Calculated properties

We ran r2SCAN+rVV10, harmonic on anti-Ruddlesden-Popper Ca4Sb2O (I4/mmm, #139) and found that its lowest optical phonon at Γ (negative if imaginary) by r2SCAN is 84 cm⁻¹, its highest phonon at Γ without the LO shift by r2SCAN is 353 cm⁻¹, its lowest phonon among the waves that double the cell (negative if imaginary) by r2SCAN is 41 cm⁻¹, its most imaginary phonon (negative, or 0 if there is none) by r2SCAN is 0 cm⁻¹, its top of the phonon spectrum by r2SCAN is 431 cm⁻¹ and its mean phonon frequency by r2SCAN is 175 cm⁻¹.
We ran r2SCAN+rVV10, harmonic on LiHoF4 (P4/nbm) and found that its lowest optical phonon at Γ (negative if imaginary) by r2SCAN is 100 cm⁻¹, its highest phonon at Γ without the LO shift by r2SCAN is 494 cm⁻¹, its lowest phonon among the waves that double the cell (negative if imaginary) by r2SCAN is 23 cm⁻¹, its most imaginary phonon (negative, or 0 if there is none) by r2SCAN is 0 cm⁻¹, its top of the phonon spectrum by r2SCAN is 615 cm⁻¹ and its mean phonon frequency by r2SCAN is 294 cm⁻¹.